{"compound": "GeIn2Te4", "space_group": "R-3m", "method": "PBEsol", "density of states within about 0.2 eV of the Fermi level [states/eV per atom]": 0.542}
{"compound": "FeBr2", "system": "sheet, +1% biaxial strain in its plane", "method": "PBE", "density of states within about 0.2 eV of the Fermi level [states/eV per atom]": 1.015, "spin polarisation near the Fermi level [%]": -100, "largest spin moment on one atom [μB]": 3.502, "energy relative to the unstrained cell [meV/atom]": 1.872, "mean in-plane stress, positive in tension [N/m]": 0.420}
{"compound": "alpha-chromium", "method": "r2SCAN", "remark": "doubtful", "density of states within about 0.2 eV of the Fermi level [states/eV per atom]": 0.584, "mean Fermi velocity [10⁵ m/s]": 5.571}
{"compound": "1T-platinum ditelluride", "method": "LDA", "density of states within about 0.2 eV of the Fermi level [states/eV per atom]": 0.422}
{"compound": "YPbNI2", "space_group": "P-6m2", "method": "revTPSS", "remark": "doubtful", "density of states within about 0.2 eV of the Fermi level [states/eV per atom]": 0.251}
{"compound": "La2PtSi6", "space_group": "Amm2", "system": "(001) biaxial strain, ε = -0.8%", "method": "PBEsol", "density of states within about 0.2 eV of the Fermi level [states/eV per atom]": 0.356, "energy relative to the unstrained cell [meV/atom]": 1.420, "mean in-plane stress, positive in tension [GPa]": -1.432}
{"compound": "Zr3N", "space_group": "P6322", "system": "on the lattice of Zr3C", "method": "AM05", "density of states within about 0.2 eV of the Fermi level [states/eV per atom]": 0.630}
{"compound": "NiAgSi4", "space_group": "P4/mmm", "method": "PBE", "density of states within about 0.2 eV of the Fermi level [states/eV per atom]": 0.368}
{"compound": "Sn4GeSi3", "space_group": "Pm", "method": "PBE+D3(BJ)", "density of states within about 0.2 eV of the Fermi level [states/eV per atom]": 0.077}
{"compound": "MoOF2", "space_group": "P4/mmm", "system": "under 3 GPa pressure", "method": "PBE", "density of states within about 0.2 eV of the Fermi level [states/eV per atom]": 0.690, "mean Fermi velocity [10⁵ m/s]": 4.103}
{"compound": "dyscrasite (Ag3Sb)", "space_group": "Pmm2", "method": "PBE", "density of states within about 0.2 eV of the Fermi level [states/eV per atom]": 0.292, "mean Fermi velocity [10⁵ m/s]": 9.293}
{"compound": "Pt2Ni2GeSi3", "space_group": "Pm", "system": "+1.6% biaxial strain in the (001) plane, other dimensions held", "method": "PBEsol", "density of states within about 0.2 eV of the Fermi level [states/eV per atom]": 0.338, "energy relative to the unstrained cell [meV/atom]": 8.756, "mean in-plane stress, positive in tension [GPa]": 6.238}
{"compound": "Cd5ZnP2BiAs", "space_group": "Amm2", "method": "RPBE", "density of states within about 0.2 eV of the Fermi level [states/eV per atom]": 0.088}
{"compound": "WAlN2", "space_group": "P3m1", "system": "+1.2% biaxial strain in the (0001) plane", "method": "PBE", "density of states within about 0.2 eV of the Fermi level [states/eV per atom]": 0.694, "mean Fermi velocity [10⁵ m/s]": 2.397}
{"compound": "TiSeTe", "space_group": "P63mc", "method": "PW91", "remark": "doubtful", "density of states within about 0.2 eV of the Fermi level [states/eV per atom]": 0.443}
{"compound": "BaNi2As2", "space_group": "C2/m", "system": "(001) biaxial strain, ε = -1.6%", "method": "PBE+SOC", "density of states within about 0.2 eV of the Fermi level [states/eV per atom]": 0.690}
{"compound": "Cu2RhPt", "space_group": "P3m1", "method": "PBE", "density of states within about 0.2 eV of the Fermi level [states/eV per atom]": 0.989, "spin polarisation near the Fermi level [%]": -10.41, "largest spin moment on one atom [μB]": 0.346}
{"compound": "PdPtSi2", "space_group": "Pmn21", "system": "+3% biaxial strain in the (001) plane", "method": "r2SCAN", "density of states within about 0.2 eV of the Fermi level [states/eV per atom]": 0.225, "energy relative to the unstrained cell [meV/atom]": 19.51, "mean in-plane stress, positive in tension [GPa]": 6.872}
{"compound": "η2-AlCu", "space_group": "C2/m", "system": "+2.4% biaxial strain in the (100) plane, other dimensions held", "method": "PBE", "density of states within about 0.2 eV of the Fermi level [states/eV per atom]": 0.228, "mean in-plane stress, positive in tension [GPa]": 5.596}
{"compound": "InGaNAs", "space_group": "R3m", "system": "+2% strain applied along the [0001] axis", "method": "r2SCAN", "density of states within about 0.2 eV of the Fermi level [states/eV per atom]": 0.103}
{"compound": "diamond cubic tin", "method": "PBEsol+SOC", "density of states within about 0.2 eV of the Fermi level [states/eV per atom]": 0.071}
{"compound": "HfTaCSi", "space_group": "R3m", "system": "under 10 GPa pressure", "method": "LAK", "density of states within about 0.2 eV of the Fermi level [states/eV per atom]": 0.556, "mean Fermi velocity [10⁵ m/s]": 4.682}
{"compound": "HfWN2", "space_group": "P-6m2", "system": "under 2 GPa pressure", "method": "SCAN", "density of states within about 0.2 eV of the Fermi level [states/eV per atom]": 0.196, "mean Fermi velocity [10⁵ m/s]": 2.903}
{"compound": "B2 TiPd", "space_group": "Pm-3m", "method": "PBEsol", "density of states within about 0.2 eV of the Fermi level [states/eV per atom]": 1.529, "mean Fermi velocity [10⁵ m/s]": 3.640}
{"compound": "InGa2AlSe6", "space_group": "R3", "system": "under biaxial strain of +1.6% in the (0001) plane, other dimensions fixed", "method": "PBEsol", "remark": "doubtful", "density of states within about 0.2 eV of the Fermi level [states/eV per atom]": 0.017}
{"compound": "TaWNi6", "space_group": "P-6m2", "system": "(0001) biaxial strain, ε = -1.6%", "method": "r2SCAN", "density of states within about 0.2 eV of the Fermi level [states/eV per atom]": 0.475, "energy relative to the unstrained cell [meV/atom]": 10.29, "mean in-plane stress, positive in tension [GPa]": -9.019}
{"compound": "ZrTa2NbN4", "space_group": "P3m1", "method": "rev-vdW-DF2", "density of states within about 0.2 eV of the Fermi level [states/eV per atom]": 0.428}
{"compound": "Fe2CoNiB4", "space_group": "Pm", "method": "PBEsol", "density of states within about 0.2 eV of the Fermi level [states/eV per atom]": 0.525, "spin polarisation near the Fermi level [%]": -59.74, "largest spin moment on one atom [μB]": 0.709}
{"compound": "Fe3Co", "space_group": "Pm-3m", "system": "in the Fe3Pt lattice", "method": "LAK", "density of states within about 0.2 eV of the Fermi level [states/eV per atom]": 0.718, "mean Fermi velocity [10⁵ m/s]": 3.783, "spin polarisation near the Fermi level [%]": -56.96, "largest spin moment on one atom [μB]": 3.163}
{"compound": "FePtNi6", "space_group": "Pmm2", "system": "-0.5% biaxial strain in the (001) plane", "method": "PBEsol", "density of states within about 0.2 eV of the Fermi level [states/eV per atom]": 1.304, "spin polarisation near the Fermi level [%]": -72.45, "largest spin moment on one atom [μB]": 2.977}
{"compound": "Ce2GaSb4As", "space_group": "I4mm", "system": "(001) biaxial strain, ε = -1.2%", "method": "LDA", "density of states within about 0.2 eV of the Fermi level [states/eV per atom]": 1.138}
{"compound": "NiCu2Al", "space_group": "P2/m", "system": "under biaxial strain of +3.6% in the (010) plane, other dimensions fixed", "method": "optB88-vdW", "density of states within about 0.2 eV of the Fermi level [states/eV per atom]": 0.452, "mean Fermi velocity [10⁵ m/s]": 5.318, "energy relative to the unstrained cell [meV/atom]": 28.64, "mean in-plane stress, positive in tension [GPa]": 9.686}